{"formula": "monoclinic HfO2", "sg": "#14", "case": "Br incorporated on the O sublattice, Wyckoff position 4e, coordinated by 3 Hf and 1 O at 2.19 Å on average, chemical potentials chosen to minimize the formation energy, μ_Br = -1.93 eV and μ_O = -5.57 eV referenced to the elements", "xc": "r²SCAN with HSE06 band edges", "remark": "an unsure finite-size correction; not checked against measurements", "formation energy with Fermi level at valence band top (charge +3) [eV]": -2.30}
{"formula": "cubic ordered ZnSe0.25S0.75", "sg": "#215", "case": "Na at an interstitial site, chemically ordered alloy, growth conditions giving the lowest formation energy, Δμ(Na) = -1.11 eV with respect to elemental Na", "xc": "r²SCAN with HSE06 band edges", "remark": "a lower state may be missing; not checked against measurements", "formation energy with Fermi level at valence band top (charge +1) [eV]": -0.34, "formation energy with Fermi level at valence band top (charge -1) [eV]": 5.75, "formation energy with Fermi level in mid gap [eV]": 1.18}
{"formula": "α-Ga2O3", "case": "Li incorporated on the Ga sublattice, at chemical potentials of 0 eV (Li) and 0 eV (Ga) with respect to the elemental reference phases", "xc": "r²SCAN with HSE06 band edges + a polaron self-interaction correction", "remark": "not checked against measurements", "formation energy with Fermi level at valence band top (charge -1) [eV]": 5.49}
{"formula": "rhombohedral YOF", "sg": "R-3m", "case": "Ag on Y's site, in the growth that favours it most, with chemical potentials relative to the elements of 0 eV for Ag and -8.27 eV for Y", "xc": "r²SCAN with HSE06 band edges", "remark": "a lower state may be missing; not checked against measurements", "formation energy with Fermi level at valence band top (charge -3) [eV]": 14.58}
{"formula": "rock-salt PbSe", "sg": "Fm-3m", "case": "interstitial Pd, in the growth that favours it most, with chemical potentials relative to the elements of -0.19 eV for Pd", "xc": "r²SCAN+rVV10 with HSE06 band edges", "remark": "a lower state may be missing; not checked against measurements", "formation energy with Fermi level at valence band top (charge +2) [eV]": 1.50, "formation energy with Fermi level at valence band top (charge 0) [eV]": 1.01, "formation energy with Fermi level in mid gap [eV]": 1.01}
{"formula": "ordered Hf0.5Zr0.5O2", "sg": "#4", "case": "Be incorporated on the Zr sublattice, ordered alloy, under the most favorable growth conditions for the defect, Δμ_Be = -4.85 eV and Δμ_Zr = -9.04 eV relative to the elemental phases", "xc": "r²SCAN with HSE06 band edges", "remark": "not checked against measurements", "formation energy with Fermi level at valence band top (charge +3) [eV]": 1.58, "formation energy with Fermi level at valence band top (charge +2) [eV]": 2.36, "formation energy with Fermi level at valence band top (charge 0) [eV]": 4.69, "formation energy with Fermi level at valence band top (charge -2) [eV]": 7.04, "formation energy with Fermi level in mid gap [eV]": 1.34}
{"formula": "orthorhombic ZrPbO3", "case": "Er incorporated on the Pb sublattice, at the 4h position surrounded by 8 O atoms at 2.73 Å on average, optimal growth conditions for incorporation there, with Er and Pb chemical potentials of -6 and 0 eV referenced to the pure elements", "xc": "r²SCAN with HSE06 band edges", "remark": "the guest's 4f shell is frozen; not checked against measurements", "formation energy with Fermi level at valence band top (charge +1) [eV]": -1.49, "formation energy with Fermi level at valence band top (charge 0) [eV]": 2.31, "formation energy with Fermi level at valence band top (charge -1) [eV]": 5.55, "formation energy with Fermi level in mid gap [eV]": 0.44}
{"formula": "rhombohedral Bi2Se3", "sg": "R-3m", "case": "K on Bi's site, in the growth that favours it most, with chemical potentials relative to the elements of -2.66 eV for K and -1.09 eV for Bi", "xc": "r²SCAN+rVV10 with HSE06 band edges", "remark": "not checked against measurements", "formation energy with Fermi level at valence band top (charge 0) [eV]": 1.55, "formation energy with Fermi level at valence band top (charge -2) [eV]": 1.73, "formation energy with Fermi level in mid gap [eV]": 0.92}
{"formula": "cuprite (Cu2O)", "case": "vanadium incorporated on the Cu sublattice, growth conditions chosen to minimise the dopant's formation energy, chemical potentials of -4.94 eV (V) and 0 eV (Cu) referenced to the elements", "xc": "r²SCAN with HSE06 band edges", "remark": "not checked against measurements", "formation energy with Fermi level at valence band top (charge +2) [eV]": 3.08, "formation energy with Fermi level at valence band top (charge +1) [eV]": 3.52, "formation energy with Fermi level at valence band top (charge 0) [eV]": 4.84, "formation energy with Fermi level at valence band top (charge -1) [eV]": 6.26, "formation energy with Fermi level at valence band top (charge -2) [eV]": 8.60, "formation energy with Fermi level in mid gap [eV]": 4.53}
{"formula": "Pb2ZrTiO6", "sg": "R3m", "case": "As on O's site, on the 9b site with 1 Zr + 1 Ti + 1 Pb neighbours at a mean 2.19 Å, in the growth that favours it most, with chemical potentials relative to the elements of -0.07 eV for As and -2.35 eV for O", "xc": "r²SCAN with HSE06 band edges", "remark": "an unsure finite-size correction; not checked against measurements", "formation energy with Fermi level at valence band top (charge +7) [eV]": -8.23}
{"formula": "cubic ordered Ga0.75Al0.25P", "sg": "#215", "case": "Ag incorporated on the Al sublattice, ordered alloy, under the most favorable growth conditions for the defect, Δμ_Ag = 0 eV and Δμ_Al = -1.42 eV relative to the elemental phases", "xc": "r²SCAN with HSE06 band edges", "remark": "not checked against measurements", "formation energy with Fermi level at valence band top (charge 0) [eV]": 2.29, "formation energy with Fermi level at valence band top (charge -1) [eV]": 2.85, "formation energy with Fermi level at valence band top (charge -2) [eV]": 3.90, "formation energy with Fermi level in mid gap [eV]": 1.61}
{"formula": "normal spinel Al2MgO4", "case": "Re incorporated on the Al sublattice, growth conditions chosen to minimise the dopant's formation energy, chemical potentials of 0 eV (Re) and -4.72 eV (Al) referenced to the elements", "xc": "r²SCAN with HSE06 band edges", "remark": "an unsure finite-size correction; not checked against measurements", "formation energy with Fermi level at valence band top (charge +4) [eV]": -4.91, "formation energy with Fermi level at valence band top (charge +3) [eV]": -4.79}
{"formula": "B-Nb2O5", "sg": "C2/c", "case": "Ag on Nb's site, in the growth that favours it most, with chemical potentials relative to the elements of 0 eV for Ag and -7.36 eV for Nb", "xc": "r²SCAN with HSE06 band edges", "remark": "not checked against measurements", "formation energy with Fermi level at valence band top (charge -1) [eV]": 6.98, "formation energy with Fermi level at valence band top (charge -2) [eV]": 8.51, "formation energy with Fermi level at valence band top (charge -3) [eV]": 10.60, "formation energy with Fermi level at valence band top (charge -4) [eV]": 13.32, "formation energy with Fermi level in mid gap [eV]": 4.45}
{"formula": "zircon-type HfSiO4", "case": "Ni at an interstitial site, growth conditions chosen to minimise the dopant's formation energy, Ni chemical potential 0 eV referenced to the element", "xc": "r²SCAN with HSE06 band edges", "remark": "a lower state may be missing; the defect may not keep this charge in a larger cell; an unsure finite-size correction; not checked against measurements", "formation energy with Fermi level at valence band top (charge +4) [eV]": -4.06}
{"formula": "MgZn3Se4", "sg": "P-43m", "case": "La on Mg's site, an ordered alloy, in the growth that favours it most, with chemical potentials relative to the elements of -3.31 eV for La and -1.26 eV for Mg", "xc": "r²SCAN with HSE06 band edges + a hydrogenic model with r²SCAN's band mass", "remark": "not checked against measurements", "formation energy with Fermi level at valence band top (charge 0) [eV]": 2.69}
{"formula": "Ge4Se3S", "sg": "P-1", "case": "Pb on Ge's site, an ordered alloy, on the 2i site with 1 S + 2 Se neighbours at a mean 2.53 Å, in the growth that favours it most, with chemical potentials relative to the elements of -0.92 eV for Pb and 0 eV for Ge", "xc": "r²SCAN+rVV10 with HSE06 band edges", "remark": "not checked against measurements", "formation energy with Fermi level at valence band top (charge 0) [eV]": 0.16, "formation energy with Fermi level in mid gap [eV]": 0.16}